DFT results

r²SCAN run on MgPtAl (space group Pnma), neutral Mg vacancy, 24-atom cell finished: average outward movement of the atoms coordinating the defect site = -0.009 Å, greatest distance moved by any host atom = 0.077 Å
r²SCAN run on Sr₂Au₄GaAl₃ (space group #115), neutral Ga_Al (4-fold site), calculated in a cell of 30 atoms finished: average outward movement of the atoms coordinating the defect site = 0.032 Å, greatest distance moved by any host atom = 0.137 Å
r²SCAN run on ZrRhNiIn (space group #216), neutral V_Rh, calculated in a cell of 32 atoms finished: average outward movement of the atoms coordinating the defect site = -0.056 Å, greatest distance moved by any host atom = 0.076 Å
r²SCAN run on Sr₁₀Bi₄O₃ (space group #139), neutral V_Sr (site 2 of 4), calculated in a cell of 34 atoms finished: average outward movement of the atoms coordinating the defect site = 0.387 Å, greatest distance moved by any host atom = 0.545 Å
r²SCAN run on Ba₂Au₂Al₆Si₃ (space group #107), neutral V_Si (site 2 of 3), calculated in a cell of 26 atoms finished: average outward movement of the atoms coordinating the defect site = -0.028 Å, greatest distance moved by any host atom = 0.099 Å
r2SCAN+D3(BJ) run on Sn₃PtS₄Se₄ (space group #6), neutral V_S (site 1 of 4), calculated in a cell of 24 atoms finished: average outward movement of the atoms coordinating the defect site = -0.048 Å, greatest distance moved by any host atom = 1.146 Å
r²SCAN run on PdNi2Se2 (space group C2/m), neutral Ni vacancy, 40-atom cell finished: average outward movement of the atoms coordinating the defect site = -0.016 Å, greatest distance moved by any host atom = 0.076 Å
r²SCAN run on In₂BiSbTe₄ (space group #10), neutral V_Te (next to 1 Bi, 3 In and 2 Sb), calculated in a cell of 32 atoms finished: average outward movement of the atoms coordinating the defect site = -0.574 Å, greatest distance moved by any host atom = 3.220 Å
r²SCAN run on MgY₂Cu₂ (space group #127), neutral Mg_Y, calculated in a cell of 30 atoms finished: average outward movement of the atoms coordinating the defect site = -0.082 Å, greatest distance moved by any host atom = 0.090 Å
r2SCAN+D3(BJ) run on Mo4S5Se3 (space group P3m1), neutral Se vacancy (site 3 of 3), 36-atom cell (remark: doubtful: the result may have an error that comes from the set-up or the analysis) finished: average outward movement of the atoms coordinating the defect site = -0.032 Å
r²SCAN run on MgCd₆ZnSe₈ (space group #111), neutral V_Cd (site 1 of 3), calculated in a cell of 32 atoms finished: average outward movement of the atoms coordinating the defect site = -0.130 Å, greatest distance moved by any host atom = 0.138 Å
r²SCAN run on KCr5S8 (space group C2/m), neutral S vacancy (site 2 of 4), 28-atom cell (remark: not the ground state) finished: average outward movement of the atoms coordinating the defect site = 0.040 Å, greatest distance moved by any host atom = 0.069 Å
PBEsol run on SnGe₄Se₃Te₂ (space group #8), neutral Sn_Te (3-fold site), calculated in a cell of 30 atoms finished: average outward movement of the atoms coordinating the defect site = -0.103 Å, greatest distance moved by any host atom = 0.155 Å
r2SCAN+D3(BJ) run on ZrSn₃S₇Te (space group #156), neutral Te_Sn (site 3 of 3), calculated in a cell of 36 atoms finished: average outward movement of the atoms coordinating the defect site = 0.087 Å, greatest distance moved by any host atom = 0.089 Å
r²SCAN run on Sr₂YAgSe₄ (space group #10), neutral V_Y, calculated in a cell of 32 atoms finished: average outward movement of the atoms coordinating the defect site = 0.161 Å, greatest distance moved by any host atom = 0.217 Å
r²SCAN run on CaPd₆In₆ (space group #12), neutral V_Pd (site 2 of 2), calculated in a cell of 26 atoms finished: average outward movement of the atoms coordinating the defect site = -0.049 Å, greatest distance moved by any host atom = 0.102 Å
r²SCAN run on In₃AlP₃As (space group #8), neutral V_In (site 2 of 2), calculated in a cell of 32 atoms (remark: doubtful: the cell, or its vacuum, may be too small for this result) finished: average outward movement of the atoms coordinating the defect site = 0.290 Å, greatest distance moved by any host atom = 0.877 Å
r²SCAN run on Ag2MnSbSe4 (space group Pmn21), neutral Sb vacancy, 32-atom cell finished: average outward movement of the atoms coordinating the defect site = -0.152 Å, greatest distance moved by any host atom = 0.479 Å
r²SCAN run on Sc2InGa2N5 (space group R-3m), neutral Sc vacancy, 40-atom cell finished: average outward movement of the atoms coordinating the defect site = 0.110 Å, greatest distance moved by any host atom = 0.122 Å
r²SCAN run on Nb₄InC₂O (space group #187), neutral V_Nb (6-fold site), calculated in a cell of 32 atoms finished: average outward movement of the atoms coordinating the defect site = 0.060 Å, greatest distance moved by any host atom = 0.160 Å
r²SCAN run on MgZn3S2Te2 (space group P3m1), neutral Mg vacancy (next to 1 S and 3 Te), 48-atom cell finished: average outward movement of the atoms coordinating the defect site = -0.252 Å, greatest distance moved by any host atom = 0.321 Å
HSE06 run on Mg3Cd4S4Se3 (space group P1), neutral S vacancy (next to 1 Cd and 3 Mg), 28-atom cell finished: average outward movement of the atoms coordinating the defect site = -0.167 Å, greatest distance moved by any host atom = 0.843 Å
r²SCAN run on ordered Sc₀.₇₅Ga₀.₂₅N (space group #12), neutral V_N (next to 1 Ga and 5 Sc), calculated in a cell of 32 atoms finished: average outward movement of the atoms coordinating the defect site = 0.049 Å, greatest distance moved by any host atom = 0.248 Å
r²SCAN run on W₃Mo₂GeSi₉ (space group #42), neutral V_Mo, calculated in a cell of 45 atoms finished: average outward movement of the atoms coordinating the defect site = -0.039 Å, greatest distance moved by any host atom = 0.144 Å